Stillinger-Weber (force field) predicts that Cd3ZnSTe3 [R3m] has a K0 of 49 GPa.